Calculated properties

formula & space group & system & functional & remark & result \\
\hline
trigonal manganese disulphide (MnS₂) & P-3m1, no. 164 & free-standing 2D crystal, thickness of 3 layers & r2SCAN+rVV10 & - & cleavage energy 0.34 J/m2 \\
B2 IrAl & Pm-3m & Sc substituting for Ir, 12.5% Sc & hybrid DFT (HSE06) & - & density of states within about 0.4 eV of the Fermi level 0.269 states/eV per atom \\
ZnN6 & P1 & - & DFT (r2SCAN) & - & lattice constant a 5.634 Å; lattice constant b 6.168 Å; lattice constant c 7.183 Å \\
BaMgSe2O8 & R-3 & - & DFT (r2SCAN) & - & elastic constant C44 37.62 GPa; Poisson's ratio (Hill average) 0.242; longitudinal speed of sound in a polycrystal 4.615 km/s; transverse speed of sound in a polycrystal 2.693 km/s; elastic Debye temperature 371.2 K \\
tetragonal La₂HfRh₄Ge₃ & P-4m2, no. 115 & neutral vacancy on the Rh sublattice (site 1 of 3), 30-atom supercell, referenced to the pure elements & r2SCAN+SOC & doubtful: it includes the strain energy of another functional's geometry & defect formation energy 2.07 eV \\
tetragonal Pt₂AuCu₅ & I4/mmm, no. 139 & - & DFT-LDA & - & density of states within about 0.4 eV of the Fermi level 0.424 states/eV per atom \\
monoclinic PdNiAu₂Sn₄ & P2/m, no. 10 & Al on the Sn site (6-fold site), 1-in-16 replacement & BEEF-vdW & - & density of states within about 0.4 eV of the Fermi level 0.423 states/eV per atom \\
monoclinic Nb₂Co₇ & C2/m, no. 12 & - & PET-OMat-S (machine-learned potential) & doubtful; without LO-TO splitting & top optical phonon 381 cm-1 \\